Relaxed structures from a DFT study of a free-standing 0.64 nm thick (111) film of Nb3Al (Pm-3n); 9 atomic layers, both faces Al-terminated

They can include metastable forms, forms that only their symmetry keeps from distorting, and reference structures, such as a clean host or a free molecule. Many lattices were held, and may come from another functional.

A film (5 Al and 12 Nb atoms), relaxed in PBEsol:
17
Lattice="7.3608 0 0 3.6804 6.3746 0 0 0 21" pbc="T T F"
Al 7.361 4.25 7.814
Nb 4.746 0.685 8.415
Nb 1.9 1.923 8.415
Nb 4.395 3.767 8.415
Al 0 0 9.167
Nb 6.346 2.595 9.757
Nb 9.301 4.198 9.757
Nb 6.435 5.956 9.757
Al 3.68 2.125 10.5
Nb 5.421 0.051 11.243
Nb 1.015 1.655 11.243
Nb 4.606 4.669 11.243
Al 7.361 4.25 11.833
Nb 2.966 0.482 12.585
Nb 5.46 2.327 12.585
Nb 2.615 3.565 12.585
Al 0 0 13.186

A film (5 Al and 12 Nb atoms), relaxed in r2SCAN:
17
Lattice="7.3608 0 0 3.6804 6.3746 0 0 0 21" pbc="T T F"
Al 7.361 4.25 7.77
Nb 4.76 0.68 8.373
Nb 1.89 1.912 8.373
Nb 4.392 3.782 8.373
Al 0 0 9.171
Nb 6.35 2.602 9.735
Nb 9.293 4.198 9.735
Nb 6.439 5.949 9.735
Al 3.68 2.125 10.5
Nb 5.428 0.051 11.265
Nb 1.011 1.648 11.265
Nb 4.602 4.675 11.265
Al 7.361 4.25 11.829
Nb 2.969 0.468 12.627
Nb 5.471 2.337 12.627
Nb 2.601 3.569 12.627
Al 0 0 13.23
